MACE-MPA-0 (machine-learned potential) run on NaCaTiBiO6 (space group F-43m) finished: formation enthalpy = -2.15 eV per atom
r²SCAN run on MoCu₃ (space group P6₃/mmc) finished: formation enthalpy = 0.37 eV per atom
GGA-PBEsol run on CoCrRhSe₄ (space group Cm) finished: formation enthalpy = -0.39 eV per atom
GGA-PBEsol run on TaNbInC (space group P-3m1) finished: formation enthalpy = -0.49 eV per atom